Computed values

CsSbP2O8 (P-3), neutral P vacancy defect, 36-atom cell, from the pure elements | GGA-PBEsol | defect formation energy: 11.04 eV
cadmium(II) selenide (P4/nmm) | PBE+D3(BJ) | computed band gap: 0.79 eV [expt.: CdSe (α, P63mc): band gap = 1.74 eV (298 K)]
CrNb2CN2 (Imm2), (010) surface, 4.3 Å film | GGA-PBEsol | E_vac − EF: 3.62 eV
InAlNSb(11-20) surface (P3m1), 5.9 Å film | r2SCAN+SOC (remark: doubtful: it includes the strain energy of another functional's geometry) | surface energy γ: 0.41 J m-2
La2H5 (I41/amd), neutral La vacancy, 28-atom cell | DFT-LDA | N(E) within ~0.4 eV of EF: 0.099 states/eV per atom
PNbO4 (Pna21) | GGA-PBEsol | density: 3.999 g/cm^3 | mean nearest-neighbour distance: 1.737 Å | a: 5.396 Å | lattice constant b: 4.932 Å | lattice parameter c: 11.72 Å | average distance d_avg from P to the 3 nearest atoms: 1.718 Å
ZnBi(001) surface (Pbca), 12.3 Å film | DFT-LDA | N(E) within ~0.2 eV of EF: 0.209 states/eV per atom
WMoTe4 (P21/m), neutral interstitial H, 24-atom cell, from the pure elements | r2SCAN+D3(BJ) (remark: doubtful: it includes the strain energy of another functional's geometry) | defect formation energy: 0.59 eV
β-Si3N4 (P63/m), (0001) surface, 4.4 Å film | HSE06@PBE | ionization energy: 6.74 eV
TaSi4C5 (R3m), neutral Si on the C site (site 5 of 5), 40-atom cell | GGA-PBEsol | mean outward displacement of first-shell atoms from the defect site: 0.292 Å | maximum atomic displacement in the host lattice: 0.702 Å
Na3ScCl6 (P21/c), (010) surface, 3.6 Å film | r2SCAN meta-GGA | computed minimum direct band gap: 2.721 eV
TiSSe (P3m1) | PBE+D3(BJ) | a: 3.418 Å | lattice parameter c: 17.17 Å